Computed values

When the reaction B-N + HBr → B-Br + H-N of one molecule with one B-N bond in sp²-bonded a-BN (at a typical 1.44 Å bond making B–N–B angles of 110° and 119°, target B bonded to 3 N, leaving N to 3 B) is calculated with r2SCAN+rVV10 (remark: this method missed its lab check on reaction energies; the glass is a bond-switching model), the Gibbs free energy of reaction at 25 °C with each gas at 1 bar is 2.32 eV, the Gibbs free energy of reaction at 400 °C with each gas at 1 bar is 2.94 eV and the Gibbs free energy of reaction at 900 °C with each gas at 1 bar is 3.74 eV.